ScAl2N3 (space group P63mc), neutral N vacancy (next to 1 Al and 3 Sc), 48-atom cell, from the pure elements by r2SCAN+rVV10 (remark: doubtful: it includes the strain energy of another functional's geometry) → ΔEf 4.7 eV
HfSnS2Se2 (space group P2/m), neutral Se vacancy, under +0.5% of biaxial strain in the (100) plane, 24-atom cell by PBE+D3(BJ) → mean outward displacement of first-shell atoms from the defect site 0.156 Å, maximum change in position of a host atom 0.401 Å
Ti2Ag (space group #139), (001) surface plane, d_slab = 12.1 Å by PBE → γ_surf 2.8 J m⁻²
Heusler VCo2Al, (110) surface plane, d_slab = 4.0 Å by PBEsol → γ_surf 2.4 J m⁻²
Na2NiF6 (space group Fm-3m) by MS2 → formation enthalpy -2.2 eV/atom
VCoSi (space group #216) by MS2 → calculated minimum vertical band gap 1.442 eV
KRbAl2Ge2O8 (space group #143) by MACE-MPA-0 (machine-learned potential) → formation enthalpy -2.4 eV/atom
Al2InGaTeSe3, Sn substituting for Al (next to 1 Ga and 3 Se) in a sheet, 1 in 8 by PET-MAD-S 1.6 (machine-learned potential) → energy of substitution 1.4 eV
Hf2WTiC4 (space group #12) by MACE-MPA-0 (machine-learned potential) → mean atomic volume 11 Å^3/atom
lithium metaaluminate (space group #92), (001) surface plane, d_slab = 4.7 Å by SevenNet-l3i5+D3(BJ) (machine-learned potential) → γ_surf 1.9 J m⁻²
WMoS2Te2 (space group #8), isolated sheet, 1 layer thick by r2SCAN+D3(BJ) → E_vac − E_CBM 3.8 eV
Mo2SSe3 (space group P-1), neutral Mo interstitial, 24-atom cell, from the pure elements by rev-vdW-DF2 → ΔEf 4.9 eV